Cd₂HgS₂Se [P3m1, no. 156], (112̄0) surface plane, 6.4 Å film / HSE / calculated Eg^dir: 2.190 eV
anti-CdI2-type CTa₂, (101̄0) surface plane, 10.7 Å film / GGA-PBEsol / electron work function: 3.70 eV